Computed values

With PBE0-D3(BJ), we obtain for the gas-phase reaction SbH2(NiPr2) → SbH2 + NiPr2 an initial-state Sb-N bond length for the ligand that is lost of 2.025 Å, a total WMBO to the leaving ligand of 0.88, a relaxed force constant of the breaking bond of 258 N/m, a q_Bader(LG), reactant (LG = leaving group) of -0.51 e and a non-ZPE-corrected dissociation energy to fragments in their unrelaxed geometries of 219 kJ/mol.
With PBE0-D3(BJ), we obtain for the gas-phase reaction SbH2(NH2) → SbH2 + NH2 an initial-state Sb-N bond length for the ligand that is lost of 2.038 Å, a total WMBO to the leaving ligand of 0.91, a relaxed force constant of the breaking bond of 242 N/m, a q_Bader(LG), reactant (LG = leaving group) of -0.51 e and a non-ZPE-corrected dissociation energy to fragments in their unrelaxed geometries of 267 kJ/mol.